{"compound": "PtAuAg2", "space_group": "#25", "system": "(110) slab, d_slab = 9.2 Å", "method": "mBEEF", "remark": "doubtful: it includes the strain energy of another functional's geometry", "surface energy [J/m2]": 0.8}
{"compound": "Sc2HfIr2", "space_group": "#164", "system": "(11-20) slab, d_slab = 8.9 Å", "method": "PET-OMAD-S (machine-learned potential)", "surface energy [J/m2]": 1.7}
{"compound": "AuSnSbTe3", "space_group": "#11", "system": "(010) slab, d_slab = 8.6 Å", "method": "WC", "remark": "doubtful: it includes the strain energy of another functional's geometry", "surface energy [J/m2]": 0.3}
{"compound": "CdHgZnS3", "space_group": "#4", "system": "(100) slab, d_slab = 18.1 Å", "method": "BEEF-vdW", "remark": "doubtful: it includes the strain energy of another functional's geometry", "surface energy [J/m2]": 0.3}
{"compound": "Pt4Pd4Bi", "space_group": "I4/mmm", "system": "(100) surface, 12.7 Å film", "method": "GGA-PBEsol", "surface energy [J/m2]": 1.9}
{"compound": "Sc4WRu5", "space_group": "P4/mmm", "system": "(110) surface, 6.6 Å film", "method": "r²SCAN", "surface energy [J/m2]": 2.2}
{"compound": "Ta4Ga2N", "space_group": "#55", "system": "(100) slab, d_slab = 3.6 Å", "method": "HSE", "remark": "doubtful: it includes the strain energy of another functional's geometry", "surface energy [J/m2]": 2.6}
{"compound": "TiIrGe", "space_group": "P-6m2", "system": "(11-20) surface, 4.2 Å film", "method": "HSEsol", "remark": "doubtful: it includes the strain energy of another functional's geometry", "surface energy [J/m2]": 2.2}
{"compound": "Heusler VCo2Ga", "system": "(110) slab, d_slab = 6.0 Å", "method": "LDA", "remark": "doubtful: it includes the strain energy of another functional's geometry", "surface energy [J/m2]": 2.6}
{"compound": "elemental silver", "system": "(311) slab, d_slab = 4.9 Å", "method": "SCC-DFTB (tight binding)", "surface energy [J/m2]": 1.2, "measured": "Ag (Fm-3m): mean surface energy = 1.14 J/m²"}
{"compound": "Ba2TbNbO6", "space_group": "I4/m", "system": "(100) surface, 5.9 Å film", "method": "HSE", "remark": "doubtful: it includes the strain energy of another functional's geometry", "surface energy [J/m2]": 0.9}
{"compound": "LaRhIn2", "space_group": "Cmcm", "system": "(001) surface, 7.9 Å film", "method": "MACE-MPA-0 (machine-learned potential)", "surface energy [J/m2]": 0.9}
{"compound": "Fe3B4", "space_group": "Immm", "system": "(010) surface, 7.4 Å film", "method": "r²SCAN", "remark": "doubtful: it includes the strain energy of another functional's geometry", "surface energy [J/m2]": 2.7}
{"compound": "Cu2Al", "space_group": "P-3m1", "system": "(10-10) surface, 10.7 Å film", "method": "EAM (force field)", "surface energy [J/m2]": 1.4}
{"compound": "BaIn3Bi2", "space_group": "#12", "system": "(110) slab, d_slab = 15.9 Å", "method": "GGA-PBEsol", "surface energy [J/m2]": 0.4}
{"compound": "La2PtCuGe4", "space_group": "#38", "system": "(010) slab, d_slab = 8.7 Å", "method": "HSE", "remark": "doubtful: it includes the strain energy of another functional's geometry", "surface energy [J/m2]": 1.2}